DFT results

Within r2SCAN+rVV10, the (001) surface plane of ScSe2 in C2/m, #12 (5.2 Å thick film) is found to have an IP of 5.51 eV. Within BEEF-vdW, neutral V_Zn (site 1 of 4) in Hf3CuZn8 in Cm, #8 (cell size N_atoms = 36) is found to have a near-Fermi-level density of states (DOS, window half-width ≈ 0.4 eV) of 0.608 states/eV per atom. Nb_Cr in VMo2CrO6 in R3, #146 (1/4 substitution) was studied in r2SCAN (remark: doubtful: the moment doesn't fit the electron count, so bands are partly filled on this k-mesh), where its M_tot per cell equals 2.003 μ_B and its maximum local spin moment equals 2.108 μ_B. Cd2ZnSSe2 in Cmc21 was studied in HSE06, where its theoretical largest energy gap near the Fermi level equals 1.984 eV and its theoretical HOMO-LUMO gap equals 1.984 eV.